trigonal SrRuAlO₆ (P312), neutral oxygen monovacancy, 27-atom supercell, referenced to the pure elements
functional: r2SCAN+D3(BJ)
remark: doubtful: it includes the strain energy of another functional's geometry
formation energy: 0.3 eV

monoclinic ordered In₀.₇₅Ga₀.₂₅Sb (C2), neutral indium monovacancy (site 2 of 2), 24-atom supercell, referenced to the pure elements
functional: r²SCAN
formation energy: 0.7 eV

YFBr₂, neutral fluorine monovacancy in a sheet, 36-atom supercell, referenced to the pure elements
functional: r²SCAN
formation energy: 6.9 eV

tetragonal Fe₃ZnAl₄ (P4/mmm), neutral zinc on the iron site (site 2 of 3), 32-atom supercell, referenced to the pure elements
functional: r²SCAN
remark: doubtful
formation energy: -0.7 eV

trigonal HfSnS₂Te₂ (P3m1), neutral tin on the hafnium site, 24-atom supercell, referenced to the pure elements
functional: MACE-MPA-0 (machine-learned potential)
remark: doubtful: it includes the strain energy of another functional's geometry
formation energy: 3.0 eV

In2Al3P4Sb (Cm), neutral Al-on-P antisite (next to 1 Al and 3 In), 30-atom cell, from the pure elements
functional: GGA-PBEsol
formation energy: 3.0 eV

monoclinic Cs₂Hg₃Se₄ (C2/m), neutral cesium monovacancy, 36-atom supercell, referenced to the pure elements
functional: HSE
remark: doubtful: it includes the strain energy of another functional's geometry
formation energy: 3.4 eV

monoclinic ordered HfS₁.₅Se₀.₅ (P2₁/m), neutral sulfur monovacancy (site 2 of 3), 24-atom supercell, referenced to the pure elements
functional: GGA-PBEsol
remark: doubtful: it includes the strain energy of another functional's geometry
formation energy: 4.1 eV

NiAl12 (Im-3), neutral Al-on-Ni antisite, 52-atom cell, Ni-rich
functional: DFT-LDA
remark: doubtful: it includes the strain energy of another functional's geometry
formation energy: 1.4 eV

trigonal Au₃Ag₅In₄ (P3m1), neutral indium monovacancy (site 3 of 4), 48-atom supercell, referenced to the pure elements
functional: r²SCAN
formation energy: 0.1 eV

monoclinic ordered Ge₃.₅Si₁.₅C₂ (Cm), neutral germanium on the silicon site (next to 3 Ge and 1 Si), 42-atom supercell, referenced to the pure elements
functional: r2SCAN+D3(BJ)
formation energy: 0.2 eV

orthorhombic Ti₅Te (Cmmm), neutral titanium monovacancy (site 2 of 3), supercell of 36 atoms, under titanium-rich conditions
functional: r2SCAN+rVV10
formation energy: 2.0 eV

orthorhombic WTi₃O₈ (Pmm2), neutral interstitial fluorine atom, 24-atom supercell, referenced to the pure elements
functional: HSE
remark: doubtful: it includes the strain energy of another functional's geometry
formation energy: -3.6 eV

tetragonal La₂IrAu₃Ga₄ (P-4m2), neutral gold on the gallium site (site 2 of 3), 30-atom supercell, referenced to the pure elements
functional: GGA-PBEsol
formation energy: 0.6 eV

tetragonal ordered PbSe₀.₇₅Te₀.₂₅ (I4/mmm), neutral tellurium interstitial, 32-atom supercell, referenced to the pure elements
functional: HSE
remark: doubtful: it includes the strain energy of another functional's geometry
formation energy: 2.1 eV

trigonal ordered GaSe₀.₃₇₅S₀.₆₂₅ (P3m1), neutral selenium monovacancy (site 2 of 3), 48-atom supercell, referenced to the pure elements
functional: r2SCAN+D3(BJ)
formation energy: 2.8 eV

Ru3PtPd2Si3 (Pm), neutral Ru vacancy (next to 3 Pd, 2 Pt, 3 Ru and 5 Si), 36-atom cell, from the pure elements
functional: rev-vdW-DF2
remark: doubtful: it includes the strain energy of another functional's geometry
formation energy: 0.5 eV

tetragonal CaRuIrSi₂ (I-4m2), neutral calcium monovacancy, 25-atom supercell, referenced to the pure elements
functional: DFT-LDA
remark: doubtful: it includes the strain energy of another functional's geometry
formation energy: 4.1 eV

trigonal SrBi₂O₆ (P-31m), neutral strontium on the bismuth site, 27-atom supercell, referenced to the pure elements
functional: r²SCAN
formation energy: 2.3 eV

monoclinic BaPdSb₂ (P2₁/m), neutral barium monovacancy, 32-atom supercell, referenced to the pure elements
functional: PET-MAD-S 1.6 (machine-learned potential)
formation energy: 3.8 eV

hexagonal IrZnIn₂ (P6₃/mmc), neutral interstitial neon atom, 32-atom supercell, referenced to the pure elements
functional: SevenNet-l3i5 (machine-learned potential)
formation energy: 1.3 eV

LiHAlPO5 (P-1), neutral Li-on-Al antisite (site 1 of 2), 36-atom cell, from the pure elements
functional: MACE-MPA-0 (machine-learned potential)
formation energy: 6.7 eV

cubic Ni₃CuAl₄ (Im-3m), neutral copper on the aluminum site, 32-atom supercell, referenced to the pure elements
functional: HSE
remark: doubtful: it includes the strain energy of another functional's geometry
formation energy: 1.0 eV

cubic Cu₃AsS₄ (P-43m), neutral interstitial zinc atom, 32-atom supercell, referenced to the pure elements
functional: BEEF-vdW
remark: doubtful: it includes the strain energy of another functional's geometry
formation energy: 0.9 eV

triclinic Pd₄Au₂Ag (P1), neutral gold monovacancy (next to 2 Ag, 2 Au and 8 Pd), 28-atom supercell, referenced to the pure elements
functional: HSE
remark: doubtful: it includes the strain energy of another functional's geometry
formation energy: 1.6 eV

orthorhombic ordered Sc₀.₆₂₅In₀.₃₇₅N (Pmmm), neutral nitrogen monovacancy (site 1 of 4), 32-atom supercell, referenced to the pure elements
functional: r²SCAN
formation energy: 2.3 eV

tetragonal Ba₂MgAg₃Zn₄ (P-4m2), neutral silver on the zinc site (site 2 of 3), 30-atom supercell, referenced to the pure elements
functional: GGA-PBEsol
formation energy: 0.1 eV

tetragonal ordered Ni₃In₀.₅Ga₀.₅ (P4/mmm), neutral gallium on the indium site, 32-atom supercell, referenced to the pure elements
functional: r2SCAN+rVV10
formation energy: -0.8 eV

MgV2Pd9 (P4/mmm), neutral Pd-on-V antisite, 48-atom cell, from the pure elements
functional: MACE-MPA-0 (machine-learned potential)
formation energy: 0.8 eV

In7GaP8 (Fmm2), neutral P-on-In antisite (site 1 of 3), 32-atom cell, from the pure elements
functional: SevenNet-l3i5+D3(BJ) (machine-learned potential)
formation energy: 1.4 eV

hexagonal Ti₄SiC₂Sb (P-6m2), neutral antimony monovacancy, 32-atom supercell, referenced to the pure elements
functional: GGA-PBEsol
remark: doubtful
formation energy: 0.8 eV

orthorhombic SrCaGa₄O₈ (Imm2), neutral strontium on the gallium site, 28-atom supercell, referenced to the pure elements
functional: r2SCAN+rVV10
remark: doubtful: it includes the strain energy of another functional's geometry
formation energy: 1.7 eV